DFT results

Formula  Symmetry  Theory  Calculated band gap E$_g$ [eV]
Zr$_3$B$_2$N$_2$  R$\bar{3}$m, rhombohedral  GGA-PBE  0.0
BaCuNbSe$_4$  I$\bar{4}$, tetragonal  r2SCAN+rVV10  1.6